First-principles data

When Bi replacing Sn (BiSn) in Ba4CaAl5Sn [P-6m2, #187] (1/4 substitution) is calculated with HSE06 (remark: doubtful), the substitutional energy is -0.7 eV.
When Cl replacing Se (ClSe) in FrLiHgSe2 [I-4m2, #119] (1/10 substitution) is calculated with PET-MAD-S 1.6 (machine-learned potential), the substitutional energy is -0.5 eV.
When Cd substituting for Zn in LaPd4ZnAl2 [R-3m] (1 in 4) is calculated with OFR2 (remark: doubtful: it includes the strain energy of another functional's geometry), the substitutional energy is 0.9 eV.
We ran PBEsol on Ag replacing In (AgIn) in CuAu-ordered copper indium sulfide (1/8 substitution) and found that its substitutional energy is 1.6 eV.
When As replacing Ir (As_Ir) in L10 VIr [P4/mmm, #123] (1/16 substitution) is calculated with MS-PBEl (remark: doubtful: it includes the strain energy of another functional's geometry), the substitutional energy is 0.5 eV.
When Ge replacing Sb (GeSb) in MgPt7Sb2P2 [C2/m, #12] (1/8 substitution) is calculated with PBEsol, the substitutional energy is 0.5 eV.
When Bi substituting for Sb in Sc4CSb2 [I4/mmm] (1 in 10) is calculated with r²SCAN, the substitutional energy is 0.6 eV.
When W replacing Sn (WSn) in RuSn2 [I4/mcm, #140] (1/16 substitution) is calculated with BEEF-vdW (remark: doubtful: it includes the strain energy of another functional's geometry), the substitutional energy is 1.8 eV.